Calculated properties

bare (0001) β-Si3N4, surface Si atom (bonded to 4 N; 0.2 Å below the adsorbate-free surface's top heavy atom) beside reacted SF6 (split into F2S (on N) and 4 × F (on Si)), at a coverage of 0.67/nm² | HSE06 ΔSCF on r2SCAN+rVV10 geometries (remark: its lab check passed, but had no case like this; the surface is metastable, as it has a lower form; other products may be lower) | Si 2p3/2 core ionization energy (relative to the vacuum level of the surface with no adsorbate, calibrated using one experimental peak) 107.05 eV | Si 2p3/2 binding energy shift relative to the substrate peak 0.24 eV